Computed values

| Crystal | Space group | Functional | DMC atomization energy per atom [eV atom⁻¹] |
|---|---|---|---|
| CaSb2F8 | C2/m | diffusion Monte Carlo on cohesion (with LDA's fixed nodes) | 4.21 |
| SrHI | P4/nmm, tetragonal | diffusion Monte Carlo on cohesion (with LDA's fixed nodes) | 3.18 |